Simulation summary

GAM run on In3Al5P6As2 [Pm], Hg substituting for In (site 2 of 3), 1 in 6 (remark: doubtful: the moment doesn't fit the electron count, so bands are partly filled on this k-mesh) finished: net spin moment of the cell = 0.676 μB, largest spin moment on one atom = 0.099 μB